Simulation summary

| Crystal | Case | Method | Remark | 0/-1 transition energy above the valence-band top of single-layer WSe₂ [eV] |
|---|---|---|---|---|
| a Se vacancy with added Cl near the interface of amorphous HfO2 on monolayer WSe2 | 1.6 Å into the monolayer WSe2 from interface 1 | HSE06+D3(BJ) | one site in one model; a metastable level; its depth differs with its charge; this method missed its lab check | 0.86 |